Calculated properties

r2SCAN+rVV10 run on NbIn (space group P4/mmm) finished: formation enthalpy = 0.0 eV per atom
DFT-r2SCAN run on LaYPd₄ (space group Cmcm) finished: formation enthalpy = -0.9 eV per atom
DFT-r2SCAN run on PuSn₂ (space group I4₁/amd) finished: formation enthalpy = -0.5 eV per atom
DFT-r2SCAN run on Ca₄Hf₄O₁₁ (space group Pm) finished: formation enthalpy = -3.5 eV per atom
r2SCANh run on ScGa₁₅Al₁₆As₃₂ (space group I4̄2m) finished: formation enthalpy = -0.6 eV per atom
r2SCAN+rVV10 run on Mg₄AuIn₂ (space group I4/mmm) finished: formation enthalpy = -0.3 eV per atom
DFT-r2SCAN run on TiGe₂O₆ (space group P4₂/mnm) finished: formation enthalpy = -2.3 eV per atom
DFT-r2SCAN run on In₈(AsClF₅)(AsF₆)₇ (space group P1) finished: formation enthalpy = -2.2 eV per atom
DFT-HSE06 run on Cd₂Nb₂O₇ (space group Fd3̄m) finished: formation enthalpy = -2.2 eV per atom
DFT-r2SCAN run on Mg₂HfIn₃ (space group Cmmm) finished: formation enthalpy = -0.2 eV per atom
DFT-r2SCAN run on LiBiGe₃Te₅ (space group Cm) finished: formation enthalpy = -0.2 eV per atom
PBE0 run on m-Li₂ZrO₃ finished: formation enthalpy = -2.9 eV per atom [experiment: formation enthalpy = -1757.3 kJ/mol, or -3.0355 eV/atom (298 K)]
DFT-r2SCAN run on Sc₁₅Ta₁₆O₆₀(AsO₄) (space group C2) finished: formation enthalpy = -3.4 eV per atom
DFT-HSE06 run on HgGaSbTe (space group Pmn2₁) finished: formation enthalpy = -0.3 eV per atom
DFT-r2SCAN run on Sc₇TiB₁₆ (space group P6/mmm) finished: formation enthalpy = -0.9 eV per atom
DFT-r2SCAN run on Zn₅TeSe₄ (space group I4̄) finished: formation enthalpy = -0.8 eV per atom
r2SCAN+rVV10 run on Ta2MnAl3 (space group P63/mmc) finished: formation enthalpy = -0.4 eV per atom
r2SCAN+rVV10 run on In₂SbSe (space group I4₁/amd) finished: formation enthalpy = -0.4 eV per atom
DFT-PBEsol run on Sc₆In₂N (space group Fm3̄m) finished: formation enthalpy = -0.8 eV per atom
r2SCAN+rVV10 run on ZnFeCrO₄ (space group Imma) finished: formation enthalpy = -2.0 eV per atom
DFT-r2SCAN run on Ag₈Hg₃RhGe₄Te₈S₈ (space group P1) finished: formation enthalpy = -0.2 eV per atom
DFT-r2SCAN run on Cs₂HfO₃ (space group Cmc2₁) finished: formation enthalpy = -2.6 eV per atom
r2SCAN+rVV10 run on ZnGaSbTe (space group Pmn21) finished: formation enthalpy = -0.3 eV per atom
DFT-r2SCAN run on ZrS (space group P4/nmm) finished: formation enthalpy = -1.7 eV per atom